Simulation summary

Bi2GeSe4, 2D sheet | r2SCAN+rVV10 | computed band gap: 0.22 eV
wurtzite indium(III) antimonide, uniaxially strained by +1.2% along [0001] | HSE06 | computed smallest direct gap: 0.259 eV | strain energy per atom: 1.284 meV per atom; vs experiment: unstrained InSb (cubic, F-43m): band gap = 0.18 eV (300 K)
Fe2SiSn [P4/mmm, no. 123] | MACE-MPA-0 (machine-learned potential) (remark: without LO-TO splitting) | maximum zone-center phonon frequency (no LO-TO splitting): 250 cm^-1
CaF6Tc [P312, no. 149] | PET-MAD-S 1.6 (machine-learned potential) | arithmetic mean of the Voigt and Reuss shear moduli: 13.35 GPa | Young's modulus E in the Hill approximation: 35.46 GPa | elastic stiffness coefficient c11: 40.02 GPa | elastic stiffness coefficient c12: 22.79 GPa | elastic stiffness coefficient c13: 34.24 GPa | elastic stiffness coefficient c33: 75.56 GPa
Ru2PtNiSi4 [Amm2] | PBEsol | volume: 12.9 Å^3/atom
bismuthinite (bismuth trisulfide) [Pnma, no. 62], under biaxial strain of +3% in the (100) plane, other dimensions fixed | LDA | direction-averaged hole mass m_h (harmonic mean): 1.816 m_0
chromium trifluoride (CrF3) [Pm-3m, no. 221] | optB86b-vdW+U | DOS within ~0.2 eV of E_F: 0.701 states/eV per atom | average Fermi velocity: 1.697 10⁵ m/s | spin polarisation of the electronic states near the Fermi level: 93.75 % | max. atomic spin moment m_s: 3.443 Bohr magnetons; vs experiment: CrF3 (R-3c): ordered moment = 3 μB (for Cr, 4.2 K)
In2O6SnZn [R3, no. 146] | mBJ | direction-averaged hole mass m_h (harmonic mean): 2.411 m_0 | median of the energy distribution of optical transitions: 10.60 eV
Pd7W [I4/mmm, no. 139], under 6 GPa | r²SCAN | DOS within ~0.2 eV of E_F: 0.676 states/eV per atom
TiPdGe [P-62m], +1.6% uniaxial strain along [0001] | HSE06 | computed band gap: 0.00 eV
Ta2Au3 [I4/mmm], -1% uniaxial strain along [100] | r²SCAN | volume: 17.3 Å^3/atom
Al5Cu3IrPt [P4mm, no. 99] | MACE-MPA-0 (machine-learned potential) | arithmetic mean of the Voigt and Reuss shear moduli: 32.98 GPa | Young's modulus E in the Hill approximation: 92.35 GPa | elastic stiffness coefficient c11: 160.1 GPa | elastic stiffness coefficient c12: 146.2 GPa | elastic stiffness coefficient c13: 152.8 GPa | elastic stiffness coefficient c33: 177.1 GPa